Calculated properties

With HSE06, we obtain for Tc on Ti's site in rutile TiO2 (P42/mnm) (charge +2, spin 1/2, about C2 symmetry, nucleus: O with 1 Tc at 1.89 Å and 2 Ti at 2.04 to 2.07 Å, 1.89 Å from the atom with the most spin, mean of 4 alike) a principal ¹⁷O hyperfine value (smallest in size) of 7.60 MHz, a principal ¹⁷O hyperfine value (middle in size) of 14.4 MHz, a principal ¹⁷O hyperfine value (largest in size) of -22.2 MHz and a core-polarization part of the isotropic ¹⁷O hyperfine coupling of 5.04 MHz. Calculations on the vacancy–Y complex ($\mathrm{V_{O}}$–$\mathrm{Y_{Zr}}$) in zircon (ZrSiO$_4$) (charge 0, spin 1/2, about Cs symmetry, nucleus: O with 1 Si at 1.62 Å, 1 Zr at 2.12 Å and 1 Y at 2.34 Å, 3.53 Å from the atom with the most spin, mean of 2 alike) with HSE06 (remark: this charge is never the stable one) yield a principal ¹⁷O hyperfine value (smallest in size) of -2.20 MHz, a principal ¹⁷O hyperfine value (middle in size) of -2.30 MHz, a principal ¹⁷O hyperfine value (largest in size) of -7.56 MHz and a core-polarization part of the isotropic ¹⁷O hyperfine coupling of 1.24 MHz. Calculations on the S–S complex ($\mathrm{S_{O}}$–$\mathrm{S_{O}}$) in monoclinic hafnium dioxide (P2$_1$/c) (charge +1, spin 1/2, on the O site with 3 Hf at a mean 2.08 Å and the O site with 3 Hf at a mean 2.08 Å, about C1 symmetry, nucleus: O with 4 Hf at 2.17 to 2.24 Å, 2.78 Å from the atom with the most spin) with HSE06 (remark: this charge is never the stable one) yield a principal ¹⁷O hyperfine value (smallest in size) of -13.6 MHz, a principal ¹⁷O hyperfine value (middle in size) of -13.6 MHz, a principal ¹⁷O hyperfine value (largest in size) of -29.0 MHz and a core-polarization part of the isotropic ¹⁷O hyperfine coupling of 4.01 MHz. With HSE06, we obtain for the N–Mg complex ($\mathrm{N_{O}}$–$\mathrm{Mg_{Al}}$) in theta-aluminium oxide (charge +1, spin 1/2, on the O site with 3 Al at a mean 1.83 Å and the Al site with 6 O at a mean 1.93 Å, about C1 symmetry, nucleus: O with 3 Al at 1.76 to 1.88 Å, 2.56 Å from the atom with the most spin) a principal ¹⁷O hyperfine value (smallest in size) of -3.26 MHz, a principal ¹⁷O hyperfine value (middle in size) of -3.33 MHz, a principal ¹⁷O hyperfine value (largest in size) of -17.4 MHz and a core-polarization part of the isotropic ¹⁷O hyperfine coupling of 3.44 MHz.